## ScInO3 (R-3)
DFT-LDA results
bulk modulus: 191 GPa

## Al2InGaO6 (R3)
GGA-PBE results
remark: doubtful: it includes the strain energy of another functional's geometry
formation energy: -2.2 eV/atom

## ScCrH₂ (Pmmm, orthorhombic), uniaxially strained by -1% along [001]
r²SCAN results
calculated band gap: 0.0 eV

## tetragonal SiS₂ (I4̄2d, tetragonal), biaxially strained by -0.8% in the (001) plane
HSE06@PBE results
calculated smallest direct gap: 4.379 eV